DFT results

With hybrid DFT (HSE06), we obtain for Rh4AgLi [No. 47] a computed band gap of 0.00 eV. With TM, we obtain for MgHfPtZn [F-43m] (-1.5% biaxial strain in the (001) plane) a density of states within about 0.2 eV of the Fermi level of 0.426 states/eV per atom, a mean Fermi velocity of 4.166 10⁵ m/s, an energy relative to the unstrained cell of 2.279 meV/atom and a mean in-plane stress, positive in tension of -1.427 GPa. With BEEF-vdW, we obtain for Rb2Ga2SiGe [No. 187] (+3% (0001) biaxial strain, out-of-plane dimension fixed) an energy relative to the unstrained cell of 15.07 meV/atom and a mean in-plane stress, positive in tension of 2.253 GPa. Calculations on Ni2Al [No. 36] (P = 10 GPa) with DFT (r2SCAN) yield a lattice constant a of 2.529 Å, a lattice constant b of 7.988 Å, a lattice constant c of 6.566 Å, a density of 7.230 g/cm³, a mean distance to the nearest neighbour of 2.398 Å and a shortest distance from Al to its first shell of neighbours of 2.354 Å. With HSEsol, we obtain for YAg2Zn2 [No. 139] (+2.4% biaxial strain parallel to (110)) a computed band gap of 0.00 eV. With optB88-vdW, we obtain for RhPt2Sn [P4/mmm] a volume of 16.3 Å³ per atom. With rev-vdW-DF2, we obtain for ZrPb [No. 63] (remark: doubtful) a mean Fermi velocity of 3.119 10⁵ m/s. Calculations on HfS2 [R-3m] with PET-OMat-S+D3(BJ) (machine-learned potential) yield a volume of 22.0 Å³ per atom.